Simulation summary

## α-cristobalite SiO2(101) with 4.9 single silanols per nm², loss peak (mostly the antisymmetric deformation of CH3 bonded to Si; the lower in wavenumber of 2 such) in the infrared difference spectrum (after less before, reacting groups only, field normal to the surface, 20 cm-1 line width) of the step O-SiMe3* + ZnEt2 → O-ZnEt* + SiMe3Et (earlier: SiMe3(NMe2) binds at O-H and loses NMe2 as HNMe2), 1.6 nm² cell
r2SCAN+rVV10 results
remark: not checked against measurements; the product may have lower forms
magnitude of the negative IR difference peak per cell, as the intensity of one line of equal height: 1.7 km/mol